First-principles data

MACE-MPA-0 (machine-learned potential) run on hexagonal RbAu5 (space group P6/mmm, no. 191), with the lattice vectors of BaAu5 finished: lowest q = 0 optical phonon frequency ν_opt (minus sign if imaginary) = 48.57 cm-1
PBE+D3(BJ) run on monoclinic SnPtS2Se2 (space group P2/m, no. 10) finished: lowest q = 0 optical phonon frequency ν_opt (minus sign if imaginary) = 92.66 cm-1
DFT (r2SCAN) run on cubic TiLi2Al (space group Fm-3m, no. 225) finished: lowest q = 0 optical phonon frequency ν_opt (minus sign if imaginary) = 241.5 cm-1
MACE-MPA-0 (machine-learned potential) run on tetragonal GeZr4O10 (space group I4/mmm, no. 139) finished: lowest q = 0 optical phonon frequency ν_opt (minus sign if imaginary) = -221.5 cm-1